At the r2SCAN+rVV10//rev-vdW-DF2 level, the reaction IrCp(CO)2* → Ir(CO)2* + (Cp)* on Ir(211) precovered with 5.5 H per nm² (1.82 nm² of surface per periodic cell) (remark: the same calculation in rev-vdW-DF2 missed its lab check on clean surfaces' barriers; an adsorbate's ring lies on the surface, and has nearly left its metal; the saddle is mainly another motion than the bond's breaking) shows an activation energy (Ea) relative to the adsorbed reactant state of 0.16 eV.

According to r2SCAN+rVV10//rev-vdW-DF2, the reaction cyclo[C(CH2O)CHCHCHCH]* → cyclo[C(CH2)CHCHCHCH]* + O* on Rh(100) (remark: the same calculation in rev-vdW-DF2 missed its lab check) has an activation energy (Ea) relative to the adsorbed reactant state of 1.07 eV.